| compound | system | functional | remark | result |
|---|---|---|---|---|
| InGaZnO4 (amorphous, low density, 4.75 g/cm³) | 24 Ga atoms, quenched structure 2, no defects | r²SCAN | not checked against measurements; a learned potential made the glass | mean Ga 1s core-level binding-energy shift in the initial-state approximation for the 24 sites bonded to 4 O, with respect to the mean of all Ga sites 0.00 eV |
| amorphous gallium zinc oxide with an atomic Ga:Zn ratio of 5:1 | 60 Ga atoms, quenched structure 1, no defects | r²SCAN | not checked against measurements; a learned potential made the glass | mean Ga 1s core-level binding-energy shift in the initial-state approximation for the 29 sites bonded to 4 O, with respect to the mean of all Ga sites 0.05 eV; mean Ga 1s core-level binding-energy shift in the initial-state approximation for the 31 sites bonded to 5 O, with respect to the mean of all Ga sites -0.05 eV |